HISS gives Ru_Pd in Cu3Au-type Cu3Pd (1 of 8 replaced) a density of states within about 0.4 eV of the Fermi energy of 0.254 states/eV per atom.
r2SCAN predicts that RhPt2Bi4 (C2/m) has a density of states within about 0.4 eV of the Fermi energy of 0.470 states/eV per atom.
LDA predicts that AlCr3Y2 (R-3m, rhombohedral) has a density of states within about 0.4 eV of the Fermi energy of 1.366 states/eV per atom.
TM predicts that a neutral Co-on-Mg antisite in MgCo (Fd-3m) (24-atom cell) (remark: doubtful: the cells may differ in a second way, such as a distortion that only some of them made, so their differences needn't come from the stated change) has a density of states within about 0.4 eV of the Fermi energy of 0.882 states/eV per atom and a spin polarisation in the vicinity of the Fermi level of -48.96 %.
r2SCAN gives Al3CuLiNiY3 (P-62c, hexagonal) a density of states within about 0.4 eV of the Fermi energy of 0.722 states/eV per atom.
mBEEF gives N_C (site 2 of 7) in C7Si6Ta (R3m, rhombohedral) (14.3% N doping) a density of states within about 0.4 eV of the Fermi energy of 0.157 states/eV per atom.
PBEsol predicts that Co6NbW (Pmm2, orthorhombic) has a density of states within about 0.4 eV of the Fermi energy of 1.103 states/eV per atom, a spin polarisation in the vicinity of the Fermi level of -11.26 % and a highest spin magnetic moment among all atomic sites of 0.642 Bohr magnetons.
r2SCAN predicts that Mn substituting for Ni in MgNi2P2 (I4/mmm) (1 in 10) has a density of states within about 0.4 eV of the Fermi energy of 0.431 states/eV per atom.
r2SCAN+D3(BJ) predicts that B_i^0 in ordered Sc1.5In0.5HfN3 (Pm, monoclinic) (supercell size: 24 atoms) has a density of states within about 0.4 eV of the Fermi energy of 0.198 states/eV per atom.
BLYP gives tetragonal AlPt3 (P4/mbm, tetragonal) a density of states within about 0.4 eV of the Fermi energy of 0.536 states/eV per atom.
HSE06 gives Vac_V^0 (6-fold site) in Ti2V11 (R-3m, rhombohedral) (supercell size: 52 atoms) a density of states within about 0.4 eV of the Fermi energy of 0.886 states/eV per atom.
HISS gives Sn2SiGe2 (Cm) a density of states within about 0.4 eV of the Fermi energy of 0.014 states/eV per atom.
vdW-DF-C09 gives HfLaN3Nb (P2_1/m, monoclinic) a density of states within about 0.4 eV of the Fermi energy of 0.333 states/eV per atom.
r2SCAN+rVV10 predicts that MgScCo4B4 (P4/mmm) has a density of states within about 0.4 eV of the Fermi energy of 0.389 states/eV per atom.
LDA predicts that Bi4HfNbSi4Zr2 (I4mm, tetragonal) has a density of states within about 0.4 eV of the Fermi energy of 0.400 states/eV per atom.
r2SCAN-L predicts that a neutral P interstitial in Y2Pd6P3 (P31m) (33-atom cell) has a density of states within about 0.4 eV of the Fermi energy of 0.414 states/eV per atom.
TM gives Al2NiW (Fm-3m, cubic) a density of states within about 0.4 eV of the Fermi energy of 0.815 states/eV per atom.
r2SCAN predicts that V_Ir^0 (site 2 of 2) in HfIr2Mn (Pmmm, orthorhombic) (supercell size: 32 atoms) has a density of states within about 0.4 eV of the Fermi energy of 0.341 states/eV per atom, a total magnetic moment per cell of 0.000 Bohr magnetons and a highest spin magnetic moment among all atomic sites of 3.977 Bohr magnetons.
LDA predicts that V_Zn^0 in CaInZn (P31m, trigonal) (supercell size: 27 atoms) has a density of states within about 0.4 eV of the Fermi energy of 0.550 states/eV per atom.
r2SCAN gives La_Sc in BiPSc2 (R-3m, rhombohedral) (1 of 14 replaced) a density of states within about 0.4 eV of the Fermi energy of 0.347 states/eV per atom.
r2SCAN+D3(BJ)-ATM predicts that a neutral C vacancy (next to 3 Ta and 3 Ti) in Ta3WTi2C6 (P-1) (24-atom cell) has a density of states within about 0.4 eV of the Fermi energy of 0.324 states/eV per atom.
HSE06 gives CoLaP2Pd (Cmme, orthorhombic) a density of states within about 0.4 eV of the Fermi energy of 0.301 states/eV per atom.
LDA gives Mn_Cu (site 1 of 2) in famatinite Cu3S4Sb (1 of 12 replaced) a density of states within about 0.4 eV of the Fermi energy of 0.332 states/eV per atom, a spin polarisation in the vicinity of the Fermi level of 0.14 %, a total magnetic moment per cell of 4.352 Bohr magnetons and a highest spin magnetic moment among all atomic sites of 4.368 Bohr magnetons.
HSE12 gives H_i^0 in IrPdSi (F-43m, cubic) (supercell size: 48 atoms) a density of states within about 0.4 eV of the Fermi energy of 0.256 states/eV per atom.